Compound & Theory & Remark & Result \\
\hline
the gas-phase protolysis Ga(CH3)3 + CH3CH(CH3)OH → Ga(CH3CH(CH3)O)(CH3)2 + CH4 & ωB97X-D3(BJ) & - & activation entropy at 298 K and 1 bar (from separated reactants, singlet path) -179.6 J/(mol K); zero-point contribution to the activation enthalpy (from separated reactants, singlet path) -4.4 kJ/mol \\
silyl-transfer reaction Nb(CH$_3$)$_3$Cl$_2$ + Si$_2$H$_6$ → Nb(SiH$_3$)(CH$_3$)$_2$Cl$_2$ + SiH$_3$CH$_3$ in the gas phase & ωB97X-D3(BJ) & - & activation entropy at 298 K and 1 bar (from separated reactants, singlet path) -215.4 J/(mol K); zero-point contribution to the activation enthalpy (from separated reactants, singlet path) 24.9 kJ/mol \\
vapor-phase ligand metathesis of WO$_2$(CH$_3$)Cl with Al(CH$_3$)$_3$ giving WO$_2$(CH$_3$)$_2$ and Al(CH$_3$)$_2$Cl & ωB97X-D3(BJ) & - & activation entropy at 298 K and 1 bar (from separated reactants, singlet path) -198.4 J/(mol K); zero-point contribution to the activation enthalpy (from separated reactants, singlet path) 10.6 kJ/mol \\
gas-phase reaction In(NMe2)3 → InH(NMe2)2 + MeN=CH2 & PBE0-D3(BJ) & not checked against measurements & activation entropy at 298 K and 1 bar (one step) -1 J/(mol K) \\